Crystal  Space group  Case  Functional  Result
Bi2In2Ga2Se9  C2/m  -  r2SCAN+D3(BJ)  harmonic mean of the directional hole effective masses 0.489 m₀
(101) W4Ta3 surface  #139  film 9.5 angstroms in thickness  r2SCAN  average distance from each atom to its closest neighbor 2.676 Å; slab thickness between the outermost nuclei 8.668 Å; shortest nearest-neighbor distance 2.573 Å
W2Pt6Cu3Ag  I4mm  -  EAM (force field)  bulk modulus 193 GPa
Ti3Si5C8  P3m1  P substituting for C (site 2 of 8), 3.12% P  mBEEF  M_tot per cell 1 μB; maximum spin magnetic moment on a single atom 0.222 μB